Calculated properties

Task: estimate the r2SCAN result for the N$_\text{O}$–Y$_\text{Zr}$ pair in monoclinic ZrO$_{2}$ (P2$_{1}$/c) (defect charge +4, O site with CN = 3, C1 point symmetry) (remark: the structure may be metastable in r2SCAN).
Answer: average N–O bond length over 2 bonds to the defect N 1.263 Å and net integrated spin magnetization 0 μB

Task: estimate the RPBE at r2SCAN's lattice result for the Ti$_\text{Hf}$–N$_\text{i}$ pair in monoclinic HfO$_{2}$ (P2$_{1}$/c) (charge state +2, C1 symmetry).
Answer: average N–O bond length over 2 bonds to the defect N 1.375 Å